Germanium at the zirconium position adjacent to germanium at the zirconium position in m-zirconia (charge +1, spin 1/2, about Ci symmetry, nucleus: Zr with 7 O at 2.03 to 2.44 Å, 3.92 Å from the atom with the most spin, mean of 2 alike) was studied in DD-PBE0 on HSE06 geometries (remark: the isotropic part lacks core polarization), where its ⁹¹Zr dipolar hyperfine term T (A∥ = a_iso + 2T) equals -0.31 MHz.